Q: What does RPBE on r2SCAN geometries give for one impact of a neutral 5 eV F atom on F-modified Si(100) (13.5 F nm⁻² added to the bare p(2×2) buckled-dimer reconstruction) (polar angle 0°, aim 0.1 Å from highest Si, trajectory clearing an F at 0.8 Å above the top by 1.30 Å and an F at 0.6 Å above the top by 1.50 Å, T_slab = 0 K) (remark: not checked against measurements; one trajectory, not a mean)?
A: The net energy change after the F impact: relaxed slab with the F plus whatever left it at rest, minus pristine slab plus free F is -3.19 eV.

Task: estimate the RPBE on r2SCAN geometries result for one impact of a neutral 25 eV Ar atom on α-cristobalite SiO2(101) with 4.9 OCH3 per nm² (incident along the normal, on a line that passes 2.00 Å from H 1.9 Å above the top and 1.51 Å from H 0.6 Å above the top, slab at 0 K) (remark: not checked against measurements; one trajectory, not a mean).
Answer: net energy change after the Ar impact: relaxed slab with the Ar plus whatever left it at rest, minus pristine slab plus free Ar 3.00 eV

Q: What does RPBE on r2SCAN geometries give for one impact of a neutral 25 eV Ar atom on uncovered Cu(100) substrate (at normal incidence, aiming point 0.1 Å from the highest Cu atom, line of incidence 0.10 Å from surface Cu and 1.69 Å from Cu at a depth of 1.8 Å, substrate at 0 K) (remark: not checked against measurements; one trajectory, not a mean; too near zero to tell its sign)?
A: The permanent energy change of the relaxed substrate and any sputtered or scattered species at rest, referenced to the unbombarded substrate and free projectile is -0.69 eV.

Task: estimate the RPBE on r2SCAN geometries result for one impact of a neutral 50 eV Ar atom on rearranged a-Si3N4 slab with NH2 and NH species (incident 55° off normal, on a line 1.34 Å from H 2.4 Å below the top and 1.36 Å from N 3.0 Å below the top, slab at 0 K) (remark: not checked against measurements; one trajectory, not a mean; a learned potential made the glass).
Answer: permanent energy change of the relaxed substrate and any sputtered or scattered species at rest, referenced to the unbombarded substrate and free projectile 1.55 eV